Computed values

Formula & Space group & Theory & Remark & Result \\
\hline
Fm-3m ZrN(100) on P63/mmc C(0001) & - & r²SCAN+rVV10 & - & work of separation 0.848 J/m²; shortest distance across 2.68 Å; contact potential -2.22 eV \\
interface of Al$_{0.625}$Ga$_{0.375}$N with In$_{0.1875}$Ga$_{0.8125}$N, coherently strained to (0001)-oriented GaN & - & HSE06 + SOC & - & computed first layer's gap 4.31 eV \\
P-3m1 HfSe2(0001) on Pbca ZnSb(001) & - & r²SCAN+rVV10 with HSE06 band edges & - & valence offset (film less substrate) -0.620 eV \\
HfTiRu2 & P4/mmm & DFT-r2SCAN & - & density 11.37 g/cm³; energy above competing phases 30 meV/atom; cohesive energy 6.73 eV/atom; states at Fermi level 0.19 per eV per atom \\
Zn(0001)/Zr-terminated Zr$_{2}$SnC(0001) & - & r²SCAN+rVV10 & - & work of separation 2.95 J/m²; work of adhesion (at most twice the metal's surface energy) 1.15 J/m²; contact angle 0 degrees; spacing 2.41 Å \\
KBr(100) (Fm-3m) on BaSnO$_{3}$(100) (Pm-3m) & - & r²SCAN+rVV10 & - & work of separation 0.430 J/m²; shortest distance across 2.79 Å; interface dipole -0.714 eV \\
interface of GaAs with In$_{0.1875}$Ga$_{0.8125}$As, coherently strained to (001)-oriented GaAs & - & HSE06 + SOC & - & electron barrier from the first layer into the second -0.192 eV; hole barrier from the first layer into the second -0.0780 eV; computed first layer's gap 1.30 eV; computed second layer's gap 1.03 eV \\
TaN(11-20) (P-6m2) on AgAlTe$_{2}$(101) (I-42d) & - & r²SCAN+rVV10 & - & shortest distance across 1.90 Å; interface dipole -0.0370 eV \\
Cr$_{2}$AlC(0001) (P6$_{3}$/mmc)/CdS(11-20) (P6$_{3}$mc), coincidence cell 3 & - & r²SCAN+rVV10 with HSE06 band edges & this method failed a lab check: a barrier's change between two metals on one substrate & electron barrier -0.0804 eV; hole barrier 2.27 eV \\
CsAu(110) (Pm-3m) on BaSnO$_{3}$(100) (Pm-3m), coincidence cell 3 & - & r²SCAN+rVV10 & - & work of separation 1.03 J/m²; shortest distance across 2.77 Å; interface dipole -1.81 eV \\
CuInSe$_{2}$(110) (I-42d) covered by SiGe(110) (F-43m) & - & r²SCAN+rVV10 with HSE06 band edges & - & valence offset (film less substrate) 0.409 eV; conduction offset (film less substrate) 0.676 eV \\
PbI$_{2}$/PdS$_{2}$ heterobilayer & - & r²SCAN+rVV10 with HSE06 band edges & this method failed a lab check: barrier for holes & hole barrier from the lower sheet into the upper 0.608 eV \\
NaCl(100) (Fm-3m) on ScF$_{3}$(100) (Pm-3m) & - & r²SCAN+rVV10 & - & work of separation 0.420 J/m²; shortest distance across 2.25 Å; interface dipole -1.98 eV \\
TiGa$_{3}$(001) (I4/mmm)/AgLaOS(001) (P4/nmm) & - & r²SCAN+rVV10 with HSE06 band edges & this method failed a lab check: a barrier's change between two metals on one substrate & electron barrier 1.63 eV; hole barrier 0.762 eV \\
bismuth copper oxytelluride (BiCuOTe) & P4/nmm & r²SCAN+rVV10 & - & bulk modulus 81 GPa \\
ZrO$_{2}$(100) (P4$_{2}$/nmc) on Mg$_{2}$Si(110) (Fm-3m) & - & r²SCAN+rVV10 & - & work of separation 1.57 J/m²; shortest distance across 1.94 Å; interface dipole -1.86 eV \\
BaSiO$_{3}$(001) (P2$_{1}$2$_{1}$2$_{1}$) on TiO$_{2}$(101) (P4$_{2}$/mnm) & - & r²SCAN+rVV10 & - & work of separation 1.20 J/m²; shortest distance across 2.05 Å; interface dipole -2.84 eV \\
rhombohedral LiCoO2(10-14)/cubic Cu3TaSe4(100) stack & - & r²SCAN+rVV10 with HSE06 band edges & - & valence offset (film less substrate) -0.954 eV; conduction offset (film less substrate) 0.904 eV \\
Pr(0001) (P6$_{3}$/mmc)/Si$_{2}$N$_{2}$O(010) (Cmc2$_{1}$) & - & r²SCAN+rVV10 with HSE06 band edges & this method failed a lab check: a barrier's change between two metals on one substrate; 4f levels left out & electron barrier 3.00 eV; hole barrier 3.65 eV \\
C(100) (Fd-3m) on AgAuF$_{4}$(100) (I4/mcm) & - & r²SCAN+rVV10 & - & shortest distance across 1.36 Å \\
SiC(110) (F-43m) covered by ZrS$_{3}$(001) (P2$_{1}$/m) & - & r²SCAN+rVV10 with HSE06 band edges & - & valence offset (film less substrate) 0.231 eV; conduction offset (film less substrate) -0.0263 eV \\
RbHoSe$_{2}$(10-14) (R-3m) on Al$_{2}$O$_{3}$(0001) (R-3c) & - & r²SCAN+rVV10 & - & work of separation 1.16 J/m²; shortest distance across 2.40 Å; interface dipole -0.246 eV \\
BaSiO$_{3}$(001) (P2$_{1}$2$_{1}$2$_{1}$) on RuAs$_{2}$(001) (Pnnm), coincidence cell 2 & - & r²SCAN+rVV10 & - & work of separation 0.825 J/m²; shortest distance across 2.03 Å; interface dipole -1.93 eV \\
CaFI/In2Se3-tet heterobilayer & - & r²SCAN+rVV10 with HSE06 band edges & this method failed a lab check: barrier for holes & hole barrier from the lower sheet into the upper 1.54 eV \\
ZrS(001) (P4/nmm)/LiCl(100) (Fm-3m) & - & r²SCAN+rVV10 with HSE06 band edges & this method failed a lab check: a barrier's change between two metals on one substrate & electron barrier 2.56 eV; hole barrier 5.34 eV \\
KCl(110) (Fm-3m) on CuGaSe$_{2}$(110) (I-42d) & - & r²SCAN+rVV10 & - & work of separation 0.347 J/m²; shortest distance across 2.33 Å; interface dipole -1.71 eV \\
Pt(111)/Nb$_{2}$O$_{5}$(111) & - & r²SCAN+rVV10 & - & spacing 1.96 Å \\
TiNBr/MoS$_{2}$ heterobilayer & - & HSE06 with r²SCAN's spin-orbit shift & - & computed lower sheet's gap 2.07 eV; computed upper sheet's gap 1.60 eV \\
Ni on AlP(001) & - & r²SCAN with HSE06 band edges & this method failed a lab check: a barrier's change between two contacts on one III–V crystal; this method failed a lab check: a barrier's change between two nitrides or other such compounds on Si or Ge & electron barrier 0.634 eV; hole barrier 1.62 eV \\
InSe(0001) (P6$_{3}$/mmc) on Ag$_{3}$AsS$_{3}$(11-20) (R3c) & - & r²SCAN+rVV10 & - & work of separation 0.288 J/m²; shortest distance across 2.71 Å; interface dipole -0.683 eV \\
Zr(0001) (P6$_{3}$/mmc)/Lu$_{2}$O$_{3}$(110) (Ia-3) & - & r²SCAN+rVV10 with HSE06 band edges & this method failed a lab check: a barrier's change between two metals on one substrate & electron barrier 1.18 eV; hole barrier 4.54 eV \\
R-3m LiRhO2(10-14) on F-43m InP(100) & - & r²SCAN+rVV10 with HSE06 band edges & - & valence offset (film less substrate) -0.874 eV; conduction offset (film less substrate) 1.13 eV \\